Computed values

| Formula | Case | Functional | H-Cu distance of the bond formed in the reaction, in the product geometry [Å] |
|---|---|---|---|
| Cu₂O(100) with a bridging OH density of 5.6 nm⁻², as a model of the native oxide on Cu | reaction C4H9S* + H2 → BuSH + H* at a full inhibitor layer of butanethiol (bound by BuSH + OH* → C4H9S* + H2O; 5.6 per nm²), A = 1.43 nm² per cell | r²SCAN+rVV10 | 1.57 |